First-principles data

Within DFT (LDA), the zirconium nitride Zr3N (R-3c) is found to have a density of states within about 0.4 eV of the Fermi energy of 0.818 states/eV per atom.
The (001) surface of CrGe2 (Pnma) (8.2 Å film) was studied in DFT-HSE06, where its total magnetic moment per atom equals 0.9 μ_B/atom.
the Sn2Pb3STe4 (11-20) surface (R3m) (6.7 Å film) was studied in DFT-PBEsol, where its electron affinity (EA) equals 4.1 eV.
Within DFT-PBEsol, a neutral In vacancy (next to 1 Hg, 2 Se and 3 Te) in In4HgSeTe2 (P2/m) (32-atom cell, from the pure elements) is found to have an E_form of 0.6 eV.
A zirconium-for-magnesium substitution (ZrMg) (4-fold site) in majindeite (Mo3Mg2O8) (1 in 4) was studied in DFT-PBEsol (remark: doubtful: this method may have relaxed the cell to another structure than the given one), where its density of states within about 0.4 eV of the Fermi energy equals 0.205 states/eV per atom.
Within PET-OMat-S (machine-learned potential), the (101) surface of LaCo2As2 (I4/mmm) (3.7 Å film) is found to have a specific surface energy of 0.9 J m-2.
Within SevenNet-0 (machine-learned potential), VTi2CN2 (I4/mmm) is found to have a bulk modulus of 289 GPa.
Within DFT-r2SCAN, a neutral tungsten-on-tantalum antisite (WTa) in tantalum tungsten carbide Ta2W3C5 (P-6m2) (40-atom cell) is found to have a mean radial displacement of the defect's first coordination shell (positive outward) of -0.029 Å and a greatest distance moved by any host atom of 0.035 Å.